Simulation summary

Formula	System	Functional	Remark	Isotropic 75As hyperfine splitting constant of the atom bearing the most spin density, in the -1 charge state [MHz]
As dangling bond (backed by three Ga) with added OH near the interface of HfO2 on GaAs(110)	interface 2: lower (110) face of GaAs abutting HfO₂, 1.1 Å into GaAs	HSE06	one site in one model; the passivant doesn't stay bonded at the defect; the defect moves or rebonds away from this site; its depth differs with its charge; this method missed its lab check	174.2